First-principles data

Ag3MgSc5 [P63/mcm] by r2SCAN → electrons per atom (filled shells, Sc 3d) 1.9, band centre from the Fermi level (filled shells, Sc 3d) -1.23 eV, electrons per atom (filled shells, Ag 4d) 9.7, band centre from the Fermi level (filled shells, Ag 4d) -5.25 eV
PuMgCaN3 [P21/m] by r2SCAN → states at the Fermi level per eV per atom of its element (Ca 3d) 0.036, states at the Fermi level per eV per atom of its element (Pu 6d) 0.047, states at the Fermi level per eV per atom of its element (Pu 5f) 0.67, states at the Fermi level per eV per atom of its element (N 2p) 0.083
C8H12O6P2 [P21/c] by HSE06 → computed least direct gap 5.54 eV, computed band gap with spin-orbit coupling 5.51 eV
Np2LiRb2S6 [C2/m] by r2SCAN+rVV10 → sizes of spin moments (with spin-orbit coupling, Np) 2.45 μB
TaHfCa2N4 [P2/m] by r2SCAN → computed band gap with spin-orbit coupling 0.00 eV
Zn5Ag5Sr2 [Pmmm] by r2SCAN → volume 19.9 Å³/atom
platinum monobromide (PtBr) [R-3m] by r2SCAN+rVV10 → formation energy -0.24 eV/atom
Co2PrB2 [I4/mmm] by r2SCAN → quadrupole coupling size (B) 0.922 MHz, highest NQR line (B) 0.461 MHz